First-principles data

[rev-vdW-DF2] Sn₉C₇ [P3m1]: electronic density of states near the Fermi level (within about 0.4 eV) = 0.288 states/eV per atom
[PBEsol] Ca₇In₃O₂ [Cmmm], under 1 GPa pressure: electronic density of states near the Fermi level (within about 0.4 eV) = 0.350 states/eV per atom
[PBEsol] MnB₂ (manganese diboride) [P6/mmm]: electronic density of states near the Fermi level (within about 0.4 eV) = 0.272 states/eV per atom, maximum site-projected spin moment = 2.139 μ_B [lab value: ordered moment 2.6 μB (for Mn, 77 K)]
[HSE06] ordered Ta₀.₅Nb₀.₅NiSi [Pmn2₁], under 12 GPa pressure: electronic density of states near the Fermi level (within about 0.4 eV) = 0.380 states/eV per atom
[r²SCAN] Nb4VC3 [P63/mmc], on the lattice of Nb4AlC3: electronic density of states near the Fermi level (within about 0.4 eV) = 0.404 states/eV per atom, degree of spin polarisation around E_F = 32.51 %, maximum site-projected spin moment = 2.087 μ_B
[r2SCAN+D3(BJ)] ordered Ta₀.₂₅Nb₀.₇₅S₂ [Imm2], under 1.5 GPa pressure: electronic density of states near the Fermi level (within about 0.4 eV) = 0.646 states/eV per atom
[PBEsol] In₆AlSb₆As [R3m], under 2 GPa pressure: electronic density of states near the Fermi level (within about 0.4 eV) = 0.060 states/eV per atom
[r²SCAN] FeCo₁₀Ni [Pmm2], under 10 GPa pressure: electronic density of states near the Fermi level (within about 0.4 eV) = 0.759 states/eV per atom, degree of spin polarisation around E_F = -65.78 %, maximum site-projected spin moment = 2.669 μ_B
[LDA] GePbC2 [P3m1], at 4 GPa: electronic density of states near the Fermi level (within about 0.4 eV) = 0.119 states/eV per atom
[TM] MgHfPtZn [P4/nmm]: electronic density of states near the Fermi level (within about 0.4 eV) = 0.404 states/eV per atom
[r²SCAN] Al₄Zr₂C₅ [R3̄m], uniaxial [11̄00] strain of +1.5%, laterally clamped: electronic density of states near the Fermi level (within about 0.4 eV) = 0.151 states/eV per atom, E_strain = 3.199 meV atom⁻¹, stress along the uniaxial loading direction (positive for tension) = 5.699 GPa
[r²SCAN] NbPt₃S₃Se₅ [P3m1], uniaxial [0001] strain of +2.25%, laterally clamped: electronic density of states near the Fermi level (within about 0.4 eV) = 0.293 states/eV per atom